First-principles data

The $\mathrm{Zn_{Zr}}$ defect in ZrGeO$_{4}$ (I4$_{1}$/a, #88) (substitution level 1/8) was studied in r2SCAN+D3(BJ)-ATM, where its substitution energy equals 11.77 eV.
Zr substituting for La (3-fold site) in La7Pt2Te2 (Imm2) (1 in 21) was studied in vdW-DF3-opt2 (remark: doubtful: it includes the strain energy of another functional's geometry), where its substitution energy equals 1.62 eV.
Within r2SCAN meta-GGA, Ru substituting for Cr in Cr3Ir (Pm-3n) (1 in 24) is found to have a substitution energy of -0.06 eV.
Within SG4, the $\mathrm{Br_{B}}$ defect in Cr$_{2}$B (I4/mcm, #140) (substitution level 1/8) (remark: doubtful: it includes the strain energy of another functional's geometry) is found to have a substitution energy of 5.63 eV.
Within DFT-LDA, Hf substituting for Nb (next to 1 C and 4 N) in AlNbCN (P3m1) (1 in 12) (remark: doubtful: it includes the strain energy of another functional's geometry) is found to have a substitution energy of -0.94 eV.
Within r2SCAN meta-GGA, the $\mathrm{Ta_{Sc}}$ defect (4-fold site) in Co$_{2}$Sc$_{5}$Te (Fmmm, #69) (substitution level 1/20) is found to have a substitution energy of 0.20 eV.
Au substituting for Mo in MoP (P3m1) (1 in 18) was studied in r2SCAN+SOC (remark: doubtful: it includes the strain energy of another functional's geometry), where its substitution energy equals 3.62 eV.
Cd substituting for Tl in Tl2ZrBr6 (C2/m) (1 in 8) was studied in r2SCAN meta-GGA, where its substitution energy equals 1.67 eV.
Within rVV10, S substituting for C in V4ZnGeC2 (P-6m2) (1 in 8) (remark: doubtful: it includes the strain energy of another functional's geometry) is found to have a substitution energy of 1.06 eV.
Within optB88-vdW, Te substituting for Se (site 1 of 2) in Pd3AgSe6 (R3) (1 in 24) (remark: doubtful: it includes the strain energy of another functional's geometry) is found to have a substitution energy of 0.03 eV.
The $\mathrm{S_{Se}}$ defect in Co$_{2}$NiSe$_{4}$ (I4$_{1}$/amd, #141) (substitution level 1/16) was studied in PET-MAD-S 1.6 (machine-learned potential), where its substitution energy equals -0.32 eV.
The $\mathrm{Al_{Sn}}$ defect (site 1 of 3) in Sn$_{4}$ZnCu$_{3}$Sr$_{2}$ (C222, #21) (substitution level 1/12) was studied in r2SCAN+SOC (remark: doubtful: it includes the strain energy of another functional's geometry), where its substitution energy equals 0.09 eV.
Within SevenNet-l3i5 (machine-learned potential), the $\mathrm{Ni_{Cu}}$ defect in AlCuPt$_{2}$ (P4/mmm, #123) (substitution level 1/8) is found to have a substitution energy of 0.36 eV.
The $\mathrm{Sn_{Sb}}$ defect (site 3 of 4) in In$_{6}$PAsSb$_{4}$ (P1, #1) (substitution level 1/8) was studied in r2SCAN+D3(BJ) (remark: doubtful: it includes the strain energy of another functional's geometry), where its substitution energy equals 0.85 eV.
The $\mathrm{Sb_{Si}}$ defect in Cr$_{2}$Y$_{2}$CSi$_{2}$ (C2/m, #12) (substitution level 1/8) was studied in DFT-LDA (remark: doubtful: it includes the strain energy of another functional's geometry), where its substitution energy equals 0.76 eV.
The $\mathrm{F_{O}}$ defect in OsOCl$_{2}$ (Immm, #71) (substitution level 1/9) was studied in r2SCAN meta-GGA (remark: doubtful: it includes the strain energy of another functional's geometry), where its substitution energy equals -0.14 eV.